DFT results

Formula & Space group & System & Theory & Result \\
\hline
LaIrSbO & P4/nmm & - & r2SCAN & lattice parameter along the a axis 4.221 Å; length of lattice vector c 9.023 Å \\
chalcopyrite AgAlSe2 & I-42d & Cr substituting for Ag, 1 in 10 & r2SCAN & lattice parameter along the a axis 5.992 Å; length of lattice vector c 10.94 Å; average nearest-neighbor distance at the 4-coordinate dopant site 2.611 Å; volumetric strain based on volume per atom -0.273 % \\
Ag4Al3 & R3 & - & r2SCAN & lattice parameter along the a axis 7.594 Å; length of lattice vector c 6.896 Å; ρ 7.412 g/cc; average nearest-neighbor distance 2.761 Å; mean bond length at the Ag site for 12-fold coordination 2.862 Å \\
ordered Fe$_{3}$Ge$_{0.5}$Si$_{0.5}$ & P4/mmm & Mn$_{Fe}$ center (next to 8 Fe and 4 Ge), 1 in 24 & PBEsol & lattice parameter along the a axis 3.559 Å; length of lattice vector c 7.105 Å; average nearest-neighbor distance at the 12-coordinate dopant site 2.538 Å; volumetric strain based on volume per atom 0.088 % \\
ordered Sn$_{0.75}$Ge$_{0.25}$SSe & P2/m & - & r2SCAN+D3(BJ) & lattice parameter along the a axis 6.126 Å; lattice parameter b 3.685 Å; length of lattice vector c 12.74 Å \\
anti-CdI2-type Ti$_{2}$O & - & Mn$_{Ti}$ center, 1 in 18 & r2SCAN & lattice parameter along the a axis 2.947 Å; length of lattice vector c 4.827 Å; average nearest-neighbor distance at the 3-coordinate dopant site 2.324 Å; volumetric strain based on volume per atom -0.013 % \\
stannite Cu$_{2}$ZnGeTe$_{4}$ & - & Pd$_{Cu}$ center, 25% Pd & r2SCAN & lattice parameter along the a axis 6.008 Å; length of lattice vector c 12.17 Å; average nearest-neighbor distance at the 4-coordinate dopant site 2.608 Å; volumetric strain based on volume per atom 0.979 % \\
Mg$_{3}$Au$_{2}$Zn$_{4}$ & C2/m & - & r2SCAN & lattice parameter along the a axis 12.82 Å; lattice parameter b 4.248 Å; length of lattice vector c 6.173 Å; ρ 7.618 g/cc; average nearest-neighbor distance 2.618 Å; interaxial angle β in the conventional cell 109.2 degrees \\
Ta$_{2}$AuAl & Immm & Cu$_{Au}$ center, 1 in 9 & r2SCAN & lattice parameter along the a axis 3.907 Å; lattice parameter b 3.911 Å; length of lattice vector c 8.718 Å; average nearest-neighbor distance at the 12-coordinate dopant site 2.840 Å; volumetric strain based on volume per atom -0.633 % \\
RuPt2CuAl8 & P422 & - & r2SCAN & lattice parameter along the a axis 5.945 Å; length of lattice vector c 5.348 Å \\
Al8N7P & Cm & Si substituting for N (site 1 of 7), 1 in 14 & r2SCAN & lattice parameter along the a axis 21.63 Å; lattice parameter b 3.249 Å; length of lattice vector c 5.698 Å; average nearest-neighbor distance at the 4-coordinate dopant site 2.250 Å; volumetric strain based on volume per atom 4.955 % \\
Sc$_{2}$MnPt$_{9}$ & P4/mmm & - & PBEsol & lattice parameter along the a axis 3.924 Å; length of lattice vector c 11.79 Å \\